r2SCAN meta-GGA gives a neutral Ta vacancy (11-fold site) in Ta5Ge3 (space group Fmmm) (32-atom cell) an electronic density of states near the Fermi level (within about 0.4 eV) of 0.325 states/eV per atom.